| Compound | Symmetry | System | Functional | Remark | CBM effective mass [m0] |
|---|---|---|---|---|---|
| ordered PbHf0.5Ti0.5O3 | Pmm2 | - | DFT (PBE) | doubtful | 1.08 |
| GaLuN3Y | Imm2 | pressurized to 12 GPa | DFT (PBE) | - | 0.32 |
| FO2RbS | P21/m | (001) in-plane biaxial strain of +1% | PBEsol+D3 | doubtful | 1.97 |
| BeS2 | Cccm | (001) in-plane biaxial strain of +3% | SCAN | - | 0.38 |